trigonal Al3Zn2Ni4Fe2Ti (space group P-3m1, No. 164) / DFT (PBEsol) / energy of formation: -0.45 eV/atom
Pt3CuGe4 (space group Pm) / r2SCAN+rVV10 / energy of formation: -0.33 eV/atom
rhombohedral ZrLuO3F (space group R3m, No. 160) / r2SCAN meta-GGA / energy of formation: -3.86 eV/atom
BiScO3 (space group P21/c), no spin / r2SCAN+U+rVV10 / energy of formation: -2.64 eV/atom
cubic SnLa6Rb2GeTe6 (space group Fm-3m, No. 225) / r2SCAN+rVV10 / energy of formation: -1.50 eV/atom
NaAgSiF6 (space group Pnma) / r2SCAN meta-GGA / energy of formation: -2.86 eV/atom
PuCmFe4 (space group R-3m) / r2SCAN meta-GGA / energy of formation: 0.02 eV/atom
orthorhombic magnesium nickel palladium oxide Mg5NiPdO8 (space group Immm, No. 71) / HSE06 hybrid DFT / energy of formation: -1.98 eV/atom
monoclinic SnO6N2 (space group P2_1, No. 4) / r2SCAN+rVV10 / energy of formation: -0.75 eV/atom
tetragonal SnFe4TaTiGe (space group P4/mmm, No. 123) / r2SCAN meta-GGA / energy of formation: -0.11 eV/atom
hexagonal ruthenium germanide Ru3Ge (space group P6_3/mmc, No. 194) / r2SCAN meta-GGA / energy of formation: 0.12 eV/atom
Rb2PtC2 (space group P-3m1) / r2SCAN+rVV10 / energy of formation: -0.13 eV/atom
trigonal Bi3TeI3F4 (space group P3m1, No. 156) / r2SCAN+rVV10 / energy of formation: -1.36 eV/atom
CuPtMo2S6 (space group C2/m) / r2SCAN+rVV10 / energy of formation: -0.71 eV/atom
tetragonal Ag3SbS4 (space group I-42m, No. 121) / r2SCAN+rVV10 / energy of formation: -0.15 eV/atom
monoclinic niobium rhodium boride Nb5Rh4B6 (space group Cc, No. 9) / r2SCAN meta-GGA / energy of formation: -0.68 eV/atom